The initial uptake of tricarbonyl(1,3-cyclohexadiene)ruthenium after the inhibitor (dimethylamino)trimethylsilane (100 Pa; a layer with a one-molecule gap in each cell wherever it stays) on clean Ru(0001) vs. amorphous SiO2 with 4.1 OH/nm² (gas-phase precursor at a pressure of 10 Pa) was studied in transition-state theory on rev-vdW-DF2//r2SCAN+rVV10 (no better than guessing on published processes) (remark: this method missed its lab check on sticking probabilities; first steps on ideal surfaces, not a film's selectivity; one patch of a glass that a learned potential made; the limits are for a further step that takes 1 s or no time; the slab has a lower form; this approach missed its lab check on selectivity; uptake on Ru(0001) may be too high; uptake on SiO2 is rough), where its lower limit of log10 of the uptake-rate ratio Ru(0001)/SiO2 at 150 °C equals 18.8, its lower limit of log10 of the uptake-rate ratio Ru(0001)/SiO2 at 250 °C equals 16.0, its upper bound on log10 of the uptake-rate ratio, Ru(0001) to SiO2, at 150 °C equals 23.4 and its upper bound on log10 of the uptake-rate ratio, Ru(0001) to SiO2, at 250 °C equals 22.6.